Computed values

HSE06 hybrid DFT gives CuSrSeF (P4/nmm) a ΔHf of -2.2 eV/atom. r2SCAN meta-GGA gives SnY2Te4 (Cm) a me* of 0.38 m₀. MACE-MPA-0 (machine-learned potential) predicts that MgSr4Te5 (I4/mmm) has a modulus of rigidity (Hill average) of 22.18 GPa, a Hill Young's modulus EH of 55.17 GPa, a second-order elastic constant C11 of 63.77 GPa, a second-order elastic constant C12 of 28.41 GPa, a second-order elastic constant C13 of 14.55 GPa and a second-order elastic constant C33 of 79.98 GPa. r2SCAN meta-GGA predicts that LiY2RuO6 (C2/m) has a maximum site-projected spin moment of 2.067 μ_B.